formula & symmetry & case & functional & remark & result \\
\hline
WSi$_{2}$ & I4/mmm & V$_{Si}$[0] center & r²SCAN & not checked against measurements; may not be converged with the cell's size & E$_{form}$ vs. elemental bulk Si 2.03 eV \\
peroxide center from intrinsic hole trapping (q = +2) in low-density amorphous InGaZnO$_{4}$ at 4.75 g/cc & - & on atoms no more than a few Å from an O site at the VB top that originally had Zn–O bonds of 1.85 and 1.91 Å and one In–O bond of 2.08 Å & r²SCAN & a learned potential made the glass; not checked against measurements, and a related check on crystals missed; a single hole may be bound too weakly; one site in one model; includes a lasting rearrangement of the glass; the holes would rather be in the valence band & effective correlation energy U -0.03 eV \\
beta-Si$_{3}$N$_{4}$ & - & Mg$_{Si}$ center, net magnetization 1 μB (q = -1), 0 μB (q = -2) & r²SCAN & such values missed their lab check & effective mode energy in charge state -1, one-dimensional -1/-2 configuration coordinate 59 meV; reorganisation energy λ for q = -2, starting at the q = -1 equilibrium geometry 0.77 eV; Huang–Rhys factor for lattice relaxation after the charge-state change -1 → -2, evaluated in charge state -2 9.1; effective mode energy in charge state -2, one-dimensional -1/-2 configuration coordinate 75 meV; emission FWHM at 0 K for electron capture in charge state -1 0.64 eV \\
bond scission of adsorbed SiBr$_{2}$CH$_{3}$ that gives SiBrCH$_{3}$* and Br* on tungsten (110) & - & - & harmonic transition-state theory on r²SCAN+rVV10//rev-vdW-DF2 & the same calculation in rev-vdW-DF2 missed its lab check on barriers; further bonds break past the saddle & log10 of the forward rate constant in s⁻¹ at 200 °C -7.6; log10 of the forward rate constant in s⁻¹ at 300 °C -3.9; log10 of the forward rate constant in s⁻¹ at 400 °C -1.3 \\
Ge & Fd-3m & in uniaxial strain normal to (100), lateral lattice held & r²SCAN & - & smallest Christoffel matrix eigenvalue ρv² over all directions at 27% tensile strain 12.0 GPa \\
Al$_{0.67}$Sc$_{0.33}$N:B (12.5 cat%), layered hexagonal structure with the layers fixed flat & - & 0 GPa, Al$_{26}$Sc$_{16}$B$_{6}$N$_{48}$ quasirandom supercell, single configuration & r²SCAN+rVV10 & - & effective coordination number around N 3.1; mean bond length at N sites 1.825 angstrom \\
amorphous SiO$_{2}$ surface bearing 4.1 OH groups per nm² & - & reaction O-H* + HfCpCl3 → O-HfCl3* + CpH (HfCpCl3 = trichloro(cyclopentadienyl)hafnium), slab cell with a surface area of 1.45 nm² & HSE06-D3(BJ)//r²SCAN+rVV10 & not checked against measurements; includes a surface proton's move; one patch of a glass that a learned potential made; the reference surface relaxed to a lower form; the slab has a lower form & reaction energy from the separated reactants to the adsorbed products -1.21 eV; ΔE$_{r}$ for non-interacting reactants going to non-interacting products -0.45 eV; product desorption energy 0.77 eV \\
ordered Hf$_{0.5}$Zr$_{0.5}$O$_{2}$ & Cmmm & Cu$_{i}$ center & HSE & a lower state may be missing; less sure for a partly filled d or f shell; the host's gap may be too narrow; this method missed its lab check & charge-state transition level (2+/3+) referenced to the VBM 0.50 eV; charge-state transition level (2+/3+) under the CBM 4.81 eV; charge-state transition level (+/2+) referenced to the VBM 2.31 eV; charge-state transition level (+/2+) under the CBM 3.01 eV \\
Cu & Fm-3m & Cu-site Os at the energy barrier top for 1/6[11-2] shear on (111) & RPBE on r²SCAN geometries & not checked against measurements & E$_{seg}$ at the site nearest the fault plane, negative for binding 0.045 eV; minimum segregation energy among sites near the fault, negative if attractive -0.007 eV \\
zinc-blende SiC & - & interstitial germanium diffusion, path: the lowest for long-range travel, charge +4 & r²SCAN & not checked against measurements & lowest principal value of the migration dipole tensor, P$_{saddle}$ − ⟨P$_{ground}$⟩ with the ground state averaged over its orientations (positive when it dilates the lattice) -3.9 eV; intermediate principal value of the saddle-point elastic dipole tensor relative to the orientation-averaged ground state (positive = expansive) 6.3 eV; highest principal value of the activation elastic dipole tensor (saddle point minus orientation-averaged ground state, positive for expansion) 12.7 eV \\
gaseous dmap⁻ & - & singlet, anion of: 1-dimethylamino-2-propoxyl radical & ωB97X-D3(BJ) & - & ZPVE 4.563 eV \\
amorphous mixed oxide of indium, gallium and zinc in the atomic proportions 3:1:2 & - & O atom (bonded to 2 In, 1 Ga and 1 Zn; 3.88 Å from the defect) at interstitial H (charge +1; as a hydroxyl; nearest metals In at 2.4 Å, In at 2.6 Å, In at 2.8 Å, In at 2.9 Å and In at 3.4 Å) & r²SCAN & not checked against measurements; a learned potential made the glass; without the cell's charged background, about 0.2 eV higher per unit of positive charge; with the core hole its sign may differ & O 1s binding energy shift in the initial-state approximation, relative to the O mean in the pristine film 0.60 eV; O 1s binding energy shift without final-state effects, relative to the same atom in the absence of the defect 0.49 eV \\
a-Si$_{2}$N$_{2}$O surface (1.7 NH$_{2}$ nm⁻², 3.4 OH nm⁻², 3.4 NH nm⁻²) & - & band of the rock of NH2 bonded to Si (mixed with the motion of the slab's own bonds; the higher in wavenumber of 2 such; one mode per cell), A$_{cell}$ = 1.2 nm² & r²SCAN+rVV10 & such values missed their lab check in r2SCAN+rVV10; one small patch, and a learned potential made the glass & ω$_{harm}$ 892 cm⁻¹ \\
wurtzite GaN with Mg on 25% of the cation sites and Si on 25% of the cation sites & - & stress-free, one quasi-random Ga24Mg12Si12N48 cell, single domain & r²SCAN+rVV10 & not checked against measurements & piezoelectric stress coefficient e$_{33}$ 1.09 C/m²; piezoelectric stress coefficient e$_{31}$ -0.45 C/m²; piezoelectric stress coefficient e$_{15}$ -0.28 C/m²; substrate-clamped piezoelectric coefficient (e$_{31}$,f) -0.76 C/m² \\
YAl$_{3}$N$_{4}$ & Cm & Cu$_{Al}$ center, ordered alloy, Wyckoff position 2a, neighbors: 4 N, mean distance 1.96 Å, optimal growth conditions for incorporation on this site, element-referenced chemical potentials Cu: 0 eV, Al: -2.23 eV & r²SCAN with HSE06 band edges & the host itself is unstable; the chemical potentials are unsure; not checked against measurements & formation energy in the +3 charge state with the Fermi level at the valence band maximum 0.96 eV; formation energy in the +2 charge state with the Fermi level at the valence band maximum 2.07 eV; formation energy in the 0 charge state with the Fermi level at the valence band maximum 3.20 eV; formation energy in the -1 charge state with the Fermi level at the valence band maximum 4.29 eV; formation energy in the -2 charge state with the Fermi level at the valence band maximum 6.59 eV; midgap formation energy 2.44 eV \\
the gas-phase dissociative electron attachment e⁻ + Hf(NMe2)3(NEtMe) → Hf(NMe2)3⁻ + NEtMe & - & - & PBE0-D3(BJ)//ωB97X-D3(BJ) & not checked against measurements & 0 K thermochemical threshold energy 3.85 eV \\
reaction ZrCl(OH)(g) → ZrCl(g) + OH(g) & - & - & r²SCAN-D4//ωB97X-D3(BJ) & not checked against measurements; a ground state's spin is unsure & bond dissociation energy at 0 K 5.51 eV \\
Zn/O co-substituted wurtzite AlN (8.33% of cation sites Zn, 8.33% of anion sites O) & - & stress-free, single Al$_{44}$Zn$_{4}$N$_{44}$O$_{4}$ special quasirandom structure, collective polarization reversal through the hexagonal-BN-like intermediate & r²SCAN+rVV10 & - & c-axis spontaneous polarization, half the polarization change on switching 131.1 μC cm⁻²; average anion displacement relative to the cations 1.191 angstrom; path-averaged Z* per anion -2.88 e \\
clean α-Al$_{2}$O$_{3}$(0001) surface & - & ordered monolayer of the phosphonic acid C6H6F9O3P (R-PO(OH)2 → RPO3H* + H*, R = 1H,1H,2H,2H-perfluorohexyl, H* on a surface anion), 1-molecule cell, 2.56 molecules/nm² & BEEF-vdW on rev-vdW-DF2 geometries & not checked against measurements; protons moved, so the layer isn't quite the equation's product; includes a rearrangement of the surface & energy change per molecule on reaction of the gas with the uncoated surface (negative if energy is released) -4.34 eV \\
gas-phase dipolar dissociation e⁻ + Pd(CO) → CO⁺ + Pd⁻ + e⁻ & - & - & ωB97M-V//ωB97X-D3(BJ) & not checked against measurements & 0 K thermochemical threshold energy 15.53 eV \\
the gas-phase reaction Zr(OMe)3(SH) → Zr(OMe)3 + SH & - & - & a collision-limit estimate on ωB97M-V//PBE0-D3(BJ) & not checked against measurements & common logarithm of an upper bound on the high-pressure-limit rate constant in s⁻¹ at 200 °C -23.9; common logarithm of an upper bound on the high-pressure-limit rate constant in s⁻¹ at 300 °C -16.6; common logarithm of an upper bound on the high-pressure-limit rate constant in s⁻¹ at 400 °C -11.4 \\
Ru(0001) with one fcc-bound H atom per top-layer Ru atom & - & N atom (in C11H24N3Zr, which has no bond to the surface; bonded to H, 2 C and Zr) of reacted ZrCp(NMe2)3 (turned into C11H24N3Zr (with H from the slab, with no bond to the surface)), adsorbate coverage of 0.99 per nm² & r²SCAN ΔSCF on r²SCAN+rVV10 geometries & its lab check passed, but had no case like this; other products may be lower; the hole is probably overscreened in this small cell; a charge-transfer final state, so the main line may lie higher & N 1s core-electron binding energy (CEBE) from E$_{F}$ on a scale anchored to one measured line 400.66 eV \\
the reaction C2H2* → 2 CH* on Ir(111) precovered with 23.3 B per nm² & - & 1.03 nm² cell & r²SCAN+rVV10//rev-vdW-DF2 & the same calculation in rev-vdW-DF2 missed its lab check on clean surfaces' barriers; the saddle has no imaginary mode on a rigid slab; the surface itself rearranges; the layer rearranges into a higher form than its reference, and a lower one may exist; the search may have missed a lower arrangement of the layer; the clean surface's value is doubtful & TS energy shift, covered minus clean surface, gas-referenced -0.06 eV \\
gas-phase electron-impact dissociative ionization AsOBr + e⁻ → Br⁺ + AsO + 2e⁻ & - & - & r²SCAN-D4//ωB97X-D3(BJ) & not checked against measurements & 0 K thermochemical threshold energy 14.83 eV \\
an NbOI2-type monolayer of NbOI2 & - & at -2% strain along the metal-oxygen chain axis with the other axis held, relaxed from a polar start & GGA-PBEsol & not checked against measurements; it has no polar well & valence band maximum with respect to the top-surface vacuum level -5.156 eV; E$_{C}$ − E$_{vac}$,top -4.554 eV \\
the gas-phase dissociative ionization e⁻ + MoOCl3 → MoOCl2 + Cl⁺ + 2 e⁻ & - & - & r²SCAN-D4//ωB97X-D3(BJ) & not checked against measurements & 0 K thermochemical threshold energy 16.60 eV \\
CoSi$_{2}$ & Fm-3m & freestanding (110) thin film (t = 0.75 nm), 4-atomic-layer-thick film & r²SCAN & this method missed its lab check on elements' work functions & electron work function 5.04 eV \\
c-BAs & - & Cr$_{B}$ center, uncharged, 3 unpaired e⁻ & r²SCAN & - & Cr off-site displacement Δr 0.13 angstrom \\
TaNF$_{4}$(a) + H(a) → TaNF$_{3}$(a) + HF(a) on an ε-TaN(10-11) slab terminated by N atoms & - & - & RPBE//rev-vdW-DF2 & a lower path, on which other bonds change too, may exist; a much lower path may exist; a reactant or product has no intact minimum & E$_{a}$ relative to separately adsorbed reactants 2.43 eV \\
the gas-phase dissociation SnCl4(thf) → SnCl4 + THF & - & thf: tetrahydrofuran & B2GP-PLYP-D3(BJ)//ωB97X-D3(BJ) & not checked against measurements & bond dissociation energy at 0 K 0.61 eV \\
Al8Mo3 & C2/m & Mo vacancy, cell with β = 101° & r²SCAN & not checked against measurements; a lower path may exist; uses lower magnetic states in which it wasn't relaxed & migration volume ΔV$_{m}$ along [010] 0.9 Å3; Vineyard prefactor for migration along b 380 THz; unstable-mode frequency (magnitude) at the saddle point for diffusion along the b axis 2.3 THz \\
Si(100)-(2×1), with one H on each dimer atom & - & O atom (in COS; bonded to C) of reacted COS (inserted into a surface Si-Si bond), coverage 0.85 per nm² & r²SCAN+rVV10 & other products may be lower & internuclear distance of the oxygen-carbon bond 1.20 angstrom; vertical position with respect to the top non-H surface atom prior to adsorption 2.8 angstrom \\